LiAgAu<sub>2</sub>Ti<sub>2</sub>O<sub>6</sub> in Ama2; r²SCAN; formation energy -2.03 eV per atom
Y<sub>2</sub>Ru<sub>3</sub>Ir in R-3m; r²SCAN; formation energy -0.46 eV per atom
ordered CdSe<sub>0.25</sub>S<sub>0.75</sub> in I-42m; r²SCAN; formation energy -0.79 eV per atom
TiPt<sub>6</sub>Sb in R-3m; r²SCAN; formation energy -0.52 eV per atom